Calculated properties

Compound, Symmetry, experiment, Theory, Result
KFeSeS, C2, -, r²SCAN+rVV10, conduction-band effective mass 4.50 m₀
Au3BaSb, Cmcm, -, r²SCAN+rVV10, "ωp 2.27 eV; vF,rms 4.12 ×10⁵ m/s; ρ0 × λ 42.4 ×10⁻¹⁶ Ω m²; ωp,min 2.18 eV; maximum Drude plasma frequency 2.37 eV; resistivity–mean free path product along the best axis 40.1 ×10⁻¹⁶ Ω m²"
Fe15Mn2Sc2, R-3m, -, r²SCAN, magnetisation μ0M 2.02 T; spin polarization ratio at the Fermi level -59 %
CrCaP4O12, C2/c, -, r²SCAN+U, principal EFG component Vzz at the Ca site 1.26 ×10²¹ V/m²; asymmetry parameter of the electric field gradient at Ca 0.29; Ca quadrupolar coupling constant CQ (absolute value) 1.24 MHz; highest Ca NQR frequency 0.263 MHz; principal EFG component Vzz at the Cr site -6.28 ×10²¹ V/m²; asymmetry parameter of the electric field gradient at Cr 0.07
C6H6Cl2CuN4, P-1, -, r²SCAN+rVV10, principal EFG component Vzz at the Cu site -10.7 ×10²¹ V/m²; asymmetry parameter of the electric field gradient at Cu 0.18; Cu quadrupolar coupling constant CQ (absolute value) 57.0 MHz; highest Cu NQR frequency 28.6 MHz
AuCo2Si4, R-3m, -, r²SCAN, elastic stiffness C11 249 GPa; elastic stiffness C12 139 GPa; elastic stiffness C13 77.1 GPa; elastic stiffness C33 384 GPa; elastic stiffness C44 25.5 GPa; elastic stiffness C14 -1.8 GPa
AgVO3·H2O, Pnma, -, r²SCAN+rVV10, avg. Bader charge (Ag) 0.72 e; avg. Bader charge (V) 2.27 e; avg. Bader charge (O) -1.06 e; avg. Bader charge (H) 0.63 e
C9H5NO3, Pbcn, -, r²SCAN+rVV10, conduction-band effective mass 3.50 m₀
Fe, Cmcm, Fe (Im-3m): saturation magnetisation = 2.16 T (99.9% Fe), r²SCAN, magnetisation μ0M 2.67 T; spin polarization ratio at the Fermi level -65 %
Pt5PdMg4, Pmmm, -, r²SCAN, CIELAB lightness L* 82; CIELAB red-green coordinate a* -2; CIELAB b* 4; CIELAB chroma 5
ScCsSe2, R-3m, -, r²SCAN+rVV10, in-plane (ab) electron effective mass 0.52 m₀; electron effective mass along the c axis 0.69 m₀
Sn4Pt2Co, R-3m, -, r²SCAN, avg. Bader charge (Co) 0.01 e; avg. Bader charge (Pt) -1.25 e; avg. Bader charge (Sn) 0.62 e